First-principles data

1. rhombohedral InSnO₂ [R3̄m]: DFT (PBEsol) electronic density of states near the Fermi level (within about 0.2 eV) 0.127 states/eV per atom, G_H 42.45 GPa, isotropic Young's modulus in the Voigt–Reuss–Hill (VRH) scheme 113.6 GPa, elastic modulus C11 175.0 GPa, elastic modulus C12 87.33 GPa, elastic modulus C13 64.04 GPa
2. rhombohedral zinc germanium arsenide (ZnGeAs₂) [R3m], on the lattice of ZnSnAs2: DFT (r2SCAN) electronic density of states near the Fermi level (within about 0.2 eV) 0.153 states/eV per atom, average Fermi velocity 3.910 10⁵ m/s
3. Ag2Ga2S3Te [P3m1], on the lattice of In2Ga2S3Te: DFT-LDA electronic density of states near the Fermi level (within about 0.2 eV) 0.423 states/eV per atom
4. Ta2Al3 [Fdd2]: DFT-LDA electronic density of states near the Fermi level (within about 0.2 eV) 0.583 states/eV per atom
5. rhombohedral NbTiCN [R3m]: hybrid DFT (HSE06) electronic density of states near the Fermi level (within about 0.2 eV) 0.273 states/eV per atom, average Fermi velocity 7.601 10⁵ m/s
6. ScIr2AuB2 [Cmmm]: optB86b-vdW electronic density of states near the Fermi level (within about 0.2 eV) 0.412 states/eV per atom
7. GeSi6C [P-42m], on the lattice of SnSi6C: hybrid DFT (HSE06) electronic density of states near the Fermi level (within about 0.2 eV) 0.010 states/eV per atom
8. tetragonal Mg₂Ru₂P [P4/mbm]: DFT (r2SCAN) electronic density of states near the Fermi level (within about 0.2 eV) 0.299 states/eV per atom
9. orthorhombic LaNi₃Ag₂ [Cmmm], on the lattice of LaNi3Cu2: SG4 electronic density of states near the Fermi level (within about 0.2 eV) 0.546 states/eV per atom
10. rhombohedral V₂In₂N [R3̄m]: DFT (PBEsol) (remark: doubtful: two programs disagree under PBEsol) electronic density of states near the Fermi level (within about 0.2 eV) 0.926 states/eV per atom, free-carrier plasma energy averaged over all directions 3.976 eV, basal-plane Drude plasma energy ħω_p 4.294 eV, c-axis Drude plasma frequency 3.247 eV, direction-averaged ρλ 9.536 10⁻¹⁶ Ω m², basal-plane resistivity scaling figure of merit (ρ_0λ) 8.687 10⁻¹⁶ Ω m²
11. hexagonal Hf₄AsN₂S [P6̄m2], on the lattice of Hf4AuN2S: DFT (r2SCAN) electronic density of states near the Fermi level (within about 0.2 eV) 0.365 states/eV per atom
12. tetragonal V₂In [I4/mmm]: vdW-DF-cx electronic density of states near the Fermi level (within about 0.2 eV) 0.711 states/eV per atom, average Fermi velocity 3.456 10⁵ m/s
13. orthorhombic PdTeSe [Pmn2₁]: r2SCAN+SOC electronic density of states near the Fermi level (within about 0.2 eV) 0.494 states/eV per atom
14. tetragonal BaLaCoS₄ [I4mm]: DFT (r2SCAN) electronic density of states near the Fermi level (within about 0.2 eV) 0.251 states/eV per atom
15. monoclinic Sc₄PAsBi₂ [P2/m], +1.8% shear strain between [010] and [001]: r2SCAN+SOC electronic density of states near the Fermi level (within about 0.2 eV) 0.250 states/eV per atom, strain energy 1.126 meV/atom, stress in shear 0.866 GPa
16. ZrV2C2 [R-3m]: hybrid DFT (HSE06) electronic density of states near the Fermi level (within about 0.2 eV) 0.244 states/eV per atom
17. monoclinic Ti₂Ta₄N₃ [Cm]: DFT (r2SCAN) electronic density of states near the Fermi level (within about 0.2 eV) 0.304 states/eV per atom
18. NaCl-type gallium(II) telluride, +2.25% shear strain between [001] and [110]: hybrid DFT (HSE06) electronic density of states near the Fermi level (within about 0.2 eV) 0.390 states/eV per atom, average Fermi velocity 11.54 10⁵ m/s, strain energy -0.386 meV/atom, stress in shear -0.040 GPa
19. cubic LiPtIn₂ [Fm3̄m]: DFT (PBEsol) electronic density of states near the Fermi level (within about 0.2 eV) 0.251 states/eV per atom, average Fermi velocity 10.83 10⁵ m/s, G_H 35.43 GPa, isotropic Young's modulus in the Voigt–Reuss–Hill (VRH) scheme 95.00 GPa, elastic modulus C11 119.3 GPa, elastic modulus C12 89.45 GPa
20. orthorhombic HfZrCoNi [Amm2], +1% biaxial strain in the (001) plane: DFT (PBEsol) electronic density of states near the Fermi level (within about 0.2 eV) 0.764 states/eV per atom, average Fermi velocity 3.177 10⁵ m/s, strain energy 0.832 meV/atom, average of the two in-plane principal stresses (tension taken as positive) 1.050 GPa
21. tetragonal Cu₂SnGeP₄ [I4̄]: DFT (PBEsol) electronic density of states near the Fermi level (within about 0.2 eV) 0.479 states/eV per atom, G_H 19.92 GPa, isotropic Young's modulus in the Voigt–Reuss–Hill (VRH) scheme 55.55 GPa, elastic modulus C11 97.68 GPa, elastic modulus C12 86.55 GPa, elastic modulus C13 76.97 GPa
22. tetragonal LaCu₂SnGe [I4mm]: r2SCAN+SOC electronic density of states near the Fermi level (within about 0.2 eV) 0.294 states/eV per atom
23. NiSn2 [Fm-3m]: DFT-LDA electronic density of states near the Fermi level (within about 0.2 eV) 0.377 states/eV per atom, G_H 36.33 GPa, isotropic Young's modulus in the Voigt–Reuss–Hill (VRH) scheme 97.55 GPa, Hill-averaged Poisson ratio 0.342, aggregate compressional wave velocity V_P 4.224 km/s, polycrystalline transverse sound velocity 2.068 km/s
24. Pb3BeN2O [P4/mmm]: DFT (PBEsol) electronic density of states near the Fermi level (within about 0.2 eV) 0.261 states/eV per atom
25. Ti3Zr [Cmmm], on the lattice of Sc3Zr: LDA (VWN) electronic density of states near the Fermi level (within about 0.2 eV) 2.433 states/eV per atom, average Fermi velocity 2.427 10⁵ m/s, highest spin magnetic moment among all atomic sites 0.000 μB
26. tetragonal LaAuZn₂Sn [I4mm], on the lattice of SrAuZn2Sn: MGGAC electronic density of states near the Fermi level (within about 0.2 eV) 0.400 states/eV per atom
27. AgYAl [P63/mmc], on the lattice of MgYAl: HSEsol+SOC electronic density of states near the Fermi level (within about 0.2 eV) 0.578 states/eV per atom
28. hexagonal BaAu₂ [P6/mmm]: DFT (r2SCAN) electronic density of states near the Fermi level (within about 0.2 eV) 0.314 states/eV per atom
29. ZrCoNiZn [F-43m], +1% uniaxial strain along [111]: hybrid DFT (HSE06) electronic density of states near the Fermi level (within about 0.2 eV) 0.660 states/eV per atom, average Fermi velocity 3.939 10⁵ m/s, strain energy 0.873 meV/atom, uniaxial stress (tension positive) 1.995 GPa
30. tetragonal PtAu [P4/nmm]: DFT (PBEsol) electronic density of states near the Fermi level (within about 0.2 eV) 0.974 states/eV per atom, average Fermi velocity 3.841 10⁵ m/s, free-carrier plasma energy averaged over all directions 5.873 eV, basal-plane Drude plasma energy ħω_p 6.340 eV, c-axis Drude plasma frequency 4.807 eV, direction-averaged ρλ 7.922 10⁻¹⁶ Ω m²
31. orthorhombic Ti₂NbCN₂ [Imm2]: hybrid DFT (HSE06) electronic density of states near the Fermi level (within about 0.2 eV) 0.271 states/eV per atom
32. cubic YAuZnIn [F4̄3m]: DFT-LDA electronic density of states near the Fermi level (within about 0.2 eV) 0.315 states/eV per atom, average Fermi velocity 9.300 10⁵ m/s